DFT results

## La$_{3}$PdPt$_{2}$Sn$_{3}$ (space group #189), 119Sn Mössbauer spectroscopy
r²SCAN results
isomer shift against CaSnO3 or SnO2 (Sn): 1.88 mm/s
quadrupole splitting (Sn): -0.81 mm/s
field gradient Vzz (Sn): 9.50 ×10²¹ V/m²
field gradient's asymmetry (Sn): 0.44

## SnGeS$_{2}$ (space group #31), 119Sn Mössbauer spectroscopy
r2SCAN+rVV10 results
isomer shift against CaSnO3 or SnO2 (Sn): 3.26 mm/s
quadrupole splitting (Sn): 1.19 mm/s
field gradient Vzz (Sn): -14.0 ×10²¹ V/m²
field gradient's asymmetry (Sn): 0.36

## SnB$_{2}$S$_{4}$ (space group #14), 119Sn Mössbauer spectroscopy
r²SCAN results
isomer shift against CaSnO3 or SnO2 (Sn): 3.88 mm/s
quadrupole splitting (Sn): -0.82 mm/s
field gradient Vzz (Sn): 9.22 ×10²¹ V/m²
field gradient's asymmetry (Sn): 0.66

## In$_{8}$Ga$_{6}$Sn (space group #148), 119Sn Mössbauer spectroscopy
r²SCAN results
isomer shift against CaSnO3 or SnO2 (Sn): 2.52 mm/s
quadrupole splitting (Sn): -0.03 mm/s